{"compound": "GeNiPtSi", "space_group": "P4mm", "method": "PET-OMat-S (machine-learned potential)", "min. optical phonon freq. at Γ (imag. as negative) [cm^-1]": 77.83}
{"compound": "Mo6Ti", "space_group": "C2/m", "method": "PBEsol", "min. optical phonon freq. at Γ (imag. as negative) [cm^-1]": 122.2}
{"compound": "MgO6Zn5", "space_group": "C2", "method": "rigid-ion Morse (force field)", "min. optical phonon freq. at Γ (imag. as negative) [cm^-1]": 131.7}
{"compound": "S2SeTeZn4", "space_group": "Cm", "method": "PBE", "min. optical phonon freq. at Γ (imag. as negative) [cm^-1]": 51.52}
{"compound": "Co3Ag", "space_group": "Pmmn", "method": "PET-OMat-S (machine-learned potential)", "min. optical phonon freq. at Γ (imag. as negative) [cm^-1]": 83.06}
{"compound": "CN2Nb2Ti", "space_group": "Imm2", "method": "PET-MAD-S 1.6 (machine-learned potential)", "min. optical phonon freq. at Γ (imag. as negative) [cm^-1]": 124.8}
{"compound": "Ti2CrN3", "space_group": "Immm", "method": "PET-OMat-S (machine-learned potential)", "min. optical phonon freq. at Γ (imag. as negative) [cm^-1]": 74.39}
{"compound": "C2CrMo3N2", "space_group": "P-3m1", "method": "PBEsol", "remark": "doubtful", "min. optical phonon freq. at Γ (imag. as negative) [cm^-1]": 154.2}
{"compound": "ordered NiGe0.5Si0.5", "space_group": "Pmm2", "method": "PBEsol", "min. optical phonon freq. at Γ (imag. as negative) [cm^-1]": 146.9}
{"compound": "CCr2NNb2", "space_group": "P4mm", "method": "SevenNet-0 (machine-learned potential)", "min. optical phonon freq. at Γ (imag. as negative) [cm^-1]": 98.88}
{"compound": "TiCuAl4", "space_group": "P4/nmm", "method": "PET-OMAD-S (machine-learned potential)", "min. optical phonon freq. at Γ (imag. as negative) [cm^-1]": 89.79}
{"compound": "CNbTa", "space_group": "P3m1", "method": "PBEsol", "min. optical phonon freq. at Γ (imag. as negative) [cm^-1]": 149.1}
{"compound": "As2Ni", "space_group": "Fm-3m", "method": "PBE", "min. optical phonon freq. at Γ (imag. as negative) [cm^-1]": 155.8}
{"compound": "HfTiC", "space_group": "Cmmm", "method": "PET-OMat-S (machine-learned potential)", "min. optical phonon freq. at Γ (imag. as negative) [cm^-1]": 106.9}
{"compound": "AuCdSn2", "space_group": "P-3m1", "method": "PET-MAD-S 1.6 (machine-learned potential)", "min. optical phonon freq. at Γ (imag. as negative) [cm^-1]": 39.05}
{"compound": "GeNiPdSi", "space_group": "P21/m", "method": "SevenNet-0 (machine-learned potential)", "min. optical phonon freq. at Γ (imag. as negative) [cm^-1]": 67.32}
{"compound": "Fe5Co2Ni3", "space_group": "P2/m", "method": "PET-OMat-S (machine-learned potential)", "min. optical phonon freq. at Γ (imag. as negative) [cm^-1]": 70.16}
{"compound": "NbRu3Ta2", "space_group": "P4/mmm", "method": "SevenNet-l3i5 (machine-learned potential)", "min. optical phonon freq. at Γ (imag. as negative) [cm^-1]": -83.85}
{"compound": "LiMg2Sn", "space_group": "Cm", "method": "PET-OMat-S (machine-learned potential)", "min. optical phonon freq. at Γ (imag. as negative) [cm^-1]": 84.64}
{"compound": "ordered KCl0.6Br0.4", "space_group": "Immm", "method": "PET-OMat-S (machine-learned potential)", "min. optical phonon freq. at Γ (imag. as negative) [cm^-1]": 46.44}
{"compound": "FeMn3Te4", "space_group": "P-3m1", "method": "SevenNet-0 (machine-learned potential)", "min. optical phonon freq. at Γ (imag. as negative) [cm^-1]": 53.30}
{"compound": "NbSi8TaW2", "space_group": "Cmm2", "method": "PET-OMat-S (machine-learned potential)", "min. optical phonon freq. at Γ (imag. as negative) [cm^-1]": 97.87}
{"compound": "O4RuW", "space_group": "Cmmm", "method": "PET-MAD-S 1.6 (machine-learned potential)", "min. optical phonon freq. at Γ (imag. as negative) [cm^-1]": 128.2}
{"compound": "AuInPdSn", "space_group": "P3m1", "method": "PBEsol", "min. optical phonon freq. at Γ (imag. as negative) [cm^-1]": 83.82}
{"compound": "HgN2Ti", "space_group": "P3m1", "method": "SevenNet-0 (machine-learned potential)", "min. optical phonon freq. at Γ (imag. as negative) [cm^-1]": -73.22}
{"compound": "Na2Au2PbGe", "space_group": "Cm", "method": "PET-OMat-S (machine-learned potential)", "min. optical phonon freq. at Γ (imag. as negative) [cm^-1]": 39.31}
{"compound": "Al2AsInLu2", "space_group": "Amm2", "method": "PBE", "min. optical phonon freq. at Γ (imag. as negative) [cm^-1]": 55.58}
{"compound": "PdNiAl3", "space_group": "P3m1", "method": "EAM (force field)", "min. optical phonon freq. at Γ (imag. as negative) [cm^-1]": 84.80}
{"compound": "GaAlNP", "space_group": "R3m", "method": "PBE", "min. optical phonon freq. at Γ (imag. as negative) [cm^-1]": 117.3}
{"compound": "InGaS2", "space_group": "R3m", "method": "PET-OMat-S+D3(BJ) (machine-learned potential)", "min. optical phonon freq. at Γ (imag. as negative) [cm^-1]": 44.26}
{"compound": "ordered Hg0.8Zn0.2Te", "space_group": "I-4m2", "method": "Stillinger-Weber (force field)", "min. optical phonon freq. at Γ (imag. as negative) [cm^-1]": 28.87}
{"compound": "Mg2N4SiSn", "space_group": "I-4", "method": "PBE", "min. optical phonon freq. at Γ (imag. as negative) [cm^-1]": 223.9, "average high-frequency dielectric constant": 5.247, "directionally averaged long-wavelength refractive index": 2.291, "linear birefringence (e-ray index minus o-ray index)": 0.095}